Simulation summary

Task: estimate the HSE06 + a hydrogenic model with r²SCAN's band mass result for an interstitial Li atom in GaInZnO4 (space group R3m) (remark: a lower state may be missing; the host's gap may be too narrow; this method missed its lab check).
Answer: (0/+1) thermodynamic transition level above the valence band edge 3.03 eV and (0/+1) thermodynamic transition level below the conduction band edge 0.03 eV

Q: What does r2SCAN give for a Si atom occupying an Al lattice site in AlSb (q = +1)?
A: The Si-Sb bond length (4 nearest Sb atoms) is 2.63 angstrom and the Si–Sb bond-stretching force constant (4 nearest Sb neighbours) is 5.2 eV/Å².

Task: estimate the ωB97M(2) with measured sublimation enthalpies and rev-vdW-DF2's formation energy of the solid result for the reaction 3 MoOCl4(g) + SiCl4(g) + 11 H2(g) → Mo3Si(s) + 16 HCl(g) + 3 H2O(g) (remark: the same calculation in ωB97M-V missed its lab check).
Answer: ΔH_rxn(298 K) 0.47 eV

Q: What does r²SCAN-D4/SMD//B3LYP-D4 give for the Ge–Si bond-breaking reaction of the SiGe model cluster GeH2(SiH3)-SiH3 with HF and HCl in water (explicit solvation by 3 extra waters, 1 molar etchant in preassociated form, direct channel, not via an adduct) (remark: this method missed its lab check)?
A: The ΔG(separated reactants → reactant complex) at 25 °C is 30.8 kJ mol⁻¹, the ΔG(TS) vs. isolated reactants at 25 °C (Ge–F formation, Ge–Si scission, 3 H transfers) is 163.7 kJ mol⁻¹ and the ΔGPC relative to isolated reactants (T = 25 °C) is 31.3 kJ mol⁻¹.

Q: What does harmonic transition-state theory on RPBE//rev-vdW-DF2 give for the reaction Ru(CH2CHCCH2)* → Ru* + CH2CHCCH2* on Ru(10-15)?
A: The log10(kf/s⁻¹) at 200 °C is 3.5, the log10(kf/s⁻¹) at 300 °C is 5.2, the log10(kf/s⁻¹) at 400 °C is 6.4 and the lg(k_rev/s⁻¹) at 300 °C, site-normalised, unit coverages is 5.9.

Task: estimate the ωB97X-D3(BJ) result for gaseous IrMeF3⁻ (triplet, anion of: trifluoro(methyl)iridium).
Answer: Ir Hirshfeld charge 0.25 e, Hirshfeld charge on the CH₃ ligand -0.26 e, minimum Hirshfeld atomic charge q(F) -0.43 e, maximum F partial atomic charge (Hirshfeld) -0.28 e, Hirshfeld atomic spin population of iridium 1.63 and Hirshfeld spin population on the methyl ligand 0.01

Task: estimate the r²SCAN+rVV10 result for a free-standing (111) film of 5 cation layers cut from polar orthorhombic (Pca21) HfO2 (polar axis c, with 4 × (O replaced by NH) on each face per 45 Å² cell) (remark: not checked against measurements; includes the effect of the field from its faces' net charge).
Answer: excess stress per surface in the direction of the 7.11 Å cell edge (positive values tensile) 1.48 N/m, excess stress per surface transverse to the 7.11 Å cell edge (positive values tensile) 2.47 N/m and absolute excess shear stress per surface along the 7.11 Å lattice vector 0.40 N/m

Q: What does r²SCAN+rVV10 give for the band of the bend of OH bonded to two Al and Hf (mixed with the bend of OH bonded to two Al; the 2nd highest in wavenumber of 3 such; 2 modes per cell) at the reacting site after the step O-H* + Hf(OMe)4 → O-Hf(OMe)3* + MeOH on hydroxylated α-Al2O3(0001), with 15.3 bridging OH per nm² (1.4 nm² cell) (remark: not checked against measurements; the product may have lower forms)?
A: The integrated IR absorption intensity per cell, polarised along the surface normal is 58 km/mol.